r2SCAN+rVV10 run on Fe8Pt3Ni in Pmmm, neutral Pt vacancy (next to 10 Fe and 2 Ni), 48-atom cell, from the pure elements (remark: doubtful: it includes the strain energy of another functional's geometry) finished: formation enthalpy = 3.23 eV
r2SCAN run on tetragonal La2Pt4Al3Si in P-4m2, neutral platinum interstitial, 30-atom cell, μ_i = μ_i(pure element) finished: formation enthalpy = 0.66 eV
PBEsol run on hexagonal NbCu2 in P63/mmc, neutral copper-on-niobium antisite defect, 36-atom cell, Cu-rich growth conditions finished: formation enthalpy = 0.30 eV
PET-OMat-S+D3(BJ) (machine-learned potential) run on InGaSTe, neutral missing tellurium atom in a sheet, 36-atom cell, μ_i = μ_i(pure element) finished: formation enthalpy = 2.01 eV
LDA run on triclinic Sc8RuCu2 in P-1, neutral scandium interstitial, 33-atom cell, μ_i = μ_i(pure element) (remark: doubtful: it includes the strain energy of another functional's geometry) finished: formation enthalpy = 1.73 eV
SevenNet-0+D3(BJ) (machine-learned potential) run on Cs3RbBr4 in I4/mmm, neutral Rb interstitial, 32-atom cell, from the pure elements finished: formation enthalpy = -0.58 eV
HSE06 run on AlB2As3 in P3m1, neutral As-on-Al antisite, 54-atom cell, from the pure elements (remark: doubtful: it includes the strain energy of another functional's geometry) finished: formation enthalpy = 2.22 eV
r2SCAN+rVV10 run on orthorhombic Cd2ZnS3 in Pmn21, neutral sulfur interstitial, 24-atom cell, μ_i = μ_i(pure element) finished: formation enthalpy = 1.56 eV
optB88-vdW run on Sr2Ir4InGe3 in P-4m2, neutral Ir vacancy (site 2 of 3), 30-atom cell, from the pure elements (remark: doubtful: it includes the strain energy of another functional's geometry) finished: formation enthalpy = 1.08 eV
r2SCAN run on cubic Pd2AgZn in Fm-3m, neutral silver-on-palladium antisite defect, 32-atom cell, μ_i = μ_i(pure element) finished: formation enthalpy = 0.77 eV
PBEsol run on tetragonal GdFe2B2 in I4/mmm, neutral gadolinium-on-iron antisite defect, 25-atom cell, μ_i = μ_i(pure element) finished: formation enthalpy = 4.49 eV
HSE06 run on Ag11CuSn3Sb in Pmm2, neutral Ag interstitial, 32-atom cell, from the pure elements (remark: doubtful: it includes the strain energy of another functional's geometry) finished: formation enthalpy = 1.74 eV
r2SCAN+SOC run on tetragonal La2AgCu3Al4 in P-4m2, neutral lanthanum-on-copper antisite defect (4-fold site), 30-atom cell, μ_i = μ_i(pure element) (remark: doubtful: it includes the strain energy of another functional's geometry) finished: formation enthalpy = 1.19 eV
PBEsol run on orthorhombic Sc7Ge2Te2 in Imm2, neutral tellurium-on-germanium antisite defect, 33-atom cell, μ_i = μ_i(pure element) finished: formation enthalpy = -0.04 eV
r2SCAN+SOC run on rhombohedral Y8PtGe3Te4 in R-3m, neutral missing germanium atom, 32-atom cell, μ_i = μ_i(pure element) (remark: doubtful: it includes the strain energy of another functional's geometry) finished: formation enthalpy = 2.83 eV
r2SCAN run on BaCaZnTe3 in Cmcm, neutral Ba vacancy, 36-atom cell, from the pure elements finished: formation enthalpy = 6.08 eV
r2SCAN run on monoclinic TaVIr2Ge2 in Pm, neutral iridium-on-tantalum antisite defect (site 2 of 4), 48-atom cell, μ_i = μ_i(pure element) finished: formation enthalpy = 2.78 eV
LDA run on monoclinic ordered In0.625Al0.375As in Cm, neutral missing indium atom (site 2 of 5), 32-atom cell, μ_i = μ_i(pure element) (remark: doubtful: it includes the strain energy of another functional's geometry) finished: formation enthalpy = 3.51 eV
PBEsol run on La5Ir2Sn in Fmmm, neutral La vacancy (3-fold site), 32-atom cell, from the pure elements finished: formation enthalpy = 1.87 eV
r2SCAN run on rhombohedral CsK2Au3Sb2 in R-3m, neutral cesium-on-potassium antisite defect, 32-atom cell, μ_i = μ_i(pure element) finished: formation enthalpy = 0.06 eV
r2SCAN-L run on hexagonal Sc6CuTe2 in P-62m, neutral missing scandium atom (11-fold site), 27-atom cell, μ_i = μ_i(pure element) (remark: doubtful: it includes the strain energy of another functional's geometry) finished: formation enthalpy = 1.50 eV
r2SCAN run on RbNaPtAs2 in C2/c, neutral As interstitial, 30-atom cell, from the pure elements finished: formation enthalpy = 0.99 eV
PET-OMat-S (machine-learned potential) run on hexagonal Zr6MnIn2 in P-62m, neutral indium-on-zirconium antisite defect (14-fold site), 27-atom cell, μ_i = μ_i(pure element) finished: formation enthalpy = 0.17 eV
HSE06 run on TaNbCu2Al2 in Amm2, neutral Nb-on-Al antisite (next to 2 Al, 4 Cu, 3 Nb and 3 Ta), 36-atom cell, from the pure elements (remark: doubtful: it includes the strain energy of another functional's geometry) finished: formation enthalpy = 1.66 eV
r2SCAN+D3(BJ) run on cubic Cs2RbGaF6 in Fm-3m, neutral cesium-on-rubidium antisite defect, 40-atom cell, μ_i = μ_i(pure element) finished: formation enthalpy = 0.48 eV
rVV10 run on BaMoSbO6 in P312, neutral Ba interstitial, 27-atom cell, from the pure elements (remark: doubtful: it includes the strain energy of another functional's geometry) finished: formation enthalpy = 2.19 eV
HSE06 run on rhombohedral MgSnIn4S8 in R3m, neutral missing sulfur atom (next to 2 In, 1 Mg and 1 Sn), 28-atom cell, μ_i = μ_i(pure element) (remark: doubtful: it includes the strain energy of another functional's geometry) finished: formation enthalpy = 1.63 eV
SevenNet-l3i5 (machine-learned potential) run on monoclinic TaNb5As2P4 in Cm, neutral missing niobium atom (site 3 of 5), 36-atom cell, μ_i = μ_i(pure element) finished: formation enthalpy = 3.07 eV
r2SCAN run on Ca2H3Br in P-3m1, neutral Ca interstitial, 54-atom cell, from the pure elements finished: formation enthalpy = 4.99 eV
r2SCAN run on Si7Ge2Sn5 in Cm, neutral Si vacancy (site 1 of 7), 42-atom cell, from the pure elements (remark: doubtful) finished: formation enthalpy = 1.58 eV
MS0 run on trigonal VTa4NbC6 in P3m1, neutral missing niobium atom, 48-atom cell, μ_i = μ_i(pure element) (remark: doubtful: it includes the strain energy of another functional's geometry) finished: formation enthalpy = 4.11 eV
PBEsol run on orthorhombic Hf5In3 in Cmmm, neutral missing hafnium atom (site 1 of 3), 32-atom cell, In-rich growth conditions finished: formation enthalpy = 1.59 eV